Computed values

Within MACE-MPA-0 (machine-learned potential), AgCrHf (space group P4/nmm) (remark: without LO-TO splitting) is found to have a highest zone-center phonon frequency of 233 cm-1.
Within DFT (r2SCAN), Rh6VW (space group P-6m2) is found to have a formation energy of -0.36 eV/atom.